holmium scandium sulfide (HoScS3) (Pnma) | DFT (r2SCAN) | average Ho Bader charge: 2.00 e | average Sc Bader charge: 1.87 e | average S Bader charge: -1.29 e
potassium thallium tantalum selenide (KTl2TaSe4) (I-42m) | r2SCAN+rVV10 | average K Bader charge: 0.82 e | average Tl Bader charge: 0.54 e | average Ta Bader charge: 1.81 e | average Se Bader charge: -0.93 e
Ca-Sc-Ni compound CaScNi10 (Pmmm) | DFT (r2SCAN) | average Ca Bader charge: 1.35 e | average Sc Bader charge: 1.68 e | average Ni Bader charge: -0.30 e
V6SiP (Pm-3) | DFT (r2SCAN) | average V Bader charge: 0.52 e | average Si Bader charge: -1.48 e | average P Bader charge: -1.66 e
holmium iron antimonide (Ho6FeSb2) (P-62m) | r2SCAN+rVV10 | average Ho Bader charge: 1.09 e | average Fe Bader charge: -2.50 e | average Sb Bader charge: -2.01 e
yttrium vanadium antimonide (YVSb3) (Pbcm) | DFT (r2SCAN) | average Y Bader charge: 1.68 e | average V Bader charge: 0.81 e | average Sb Bader charge: -0.83 e
thulium aluminum carbide (TmAl3C3) (P6_3/mmc) | DFT (r2SCAN) | average Tm Bader charge: 1.79 e | average Al Bader charge: 2.35 e | average C Bader charge: -2.94 e
C3H5N7O7 (Pc) | r2SCAN+rVV10 | average C Bader charge: 0.91 e | average H Bader charge: 0.48 e | average O Bader charge: -0.55 e | average N Bader charge: -0.19 e